First-principles data

r2SCAN meta-GGA gives an O atom (neighbours Ga at 1.84 Å (which has 4 O), Ga at 1.91 Å (4 O), Ga at 2.01 Å (3 O); 2.95 Å from the defect) at an O vacancy (charge 0; the missing O was bonded to 3 Ga; nearest metals Ga at 1.4 Å, Ga at 1.5 Å, Ga at 2.3 Å, Ga at 3.3 Å and Ga at 3.3 Å) in amorphous Ga$_{2}$O$_{3}$ (remark: such values missed their lab check; a learned potential made the glass) a ¹⁷O NMR quadrupolar coupling parameter C_Q of 6.08 MHz and a η (EFG) of 0.49.